Simulation summary

Compound  Space group  Functional  Remark  Result
Zn2SnSiN4  Pmn21  r2SCAN+rVV10  -  E_form -0.56 eV atom⁻¹
CaAg2GeS4  I-42m, no. 121  r²SCAN  -  E_form -0.80 eV atom⁻¹
MnNi8Ga7  Pmmm, no. 47  r²SCAN  the magnetic order is undecided  net spin moment 0.00 μB/atom
Li3BaCaPN4  Cc  r²SCAN  -  mass density 3.89 g/cc; energy above the convex hull of competing phases 29 meV/atom; energy of cohesion 4.09 eV atom⁻¹